DFT results

r2SCAN run on ordered Hf1.5Zr0.5N (C2/m) finished: per-atom electron population of the occupied Hf(5d) states = 2.7, normalized first moment of the occupied Hf 5d projected density of states about EF = -2.21 eV, per-atom electron population of the occupied Zr(4d) states = 2.8, normalized first moment of the occupied Zr 4d projected density of states about EF = -2.02 eV, per-atom electron population of the occupied N(2p) states = 4.1, normalized first moment of the occupied N 2p projected density of states about EF = -5.17 eV
r2SCAN+rVV10 run on RbTlO (C2/m) finished: computed band gap = 1.54 eV